Computed values

With PET-OMat-S (machine-learned potential), we obtain for Co3VN [#221] ((001) biaxial strain, ε_∥ = +1.5%, ε_⊥ = 0) an elastic strain energy of 7.626 meV per atom and an average in-plane stress (σ_xx + σ_yy)/2 (tensile > 0) of 7.320 GPa.

With GGA-PBEsol, we obtain for In4P3As [#8] ((001) biaxial strain, ε_∥ = +1.5%, ε_⊥ = 0) an elastic strain energy of 5.096 meV per atom and an average in-plane stress (σ_xx + σ_yy)/2 (tensile > 0) of 2.042 GPa.

Calculations on Ge2Si [#31] (uniaxial strain ∥ [001]: -4.5%) with Tersoff (force field) yield an elastic strain energy of 15.15 meV per atom and an applied uniaxial stress (σ > 0 for tension) of -4.778 GPa.

Calculations on H2HgSnO4 [Pmc21] (+2% biaxial strain in the (001) plane) with SevenNet-0 (machine-learned potential) yield an elastic strain energy of 4.024 meV per atom and an average in-plane stress (σ_xx + σ_yy)/2 (tensile > 0) of 2.752 GPa.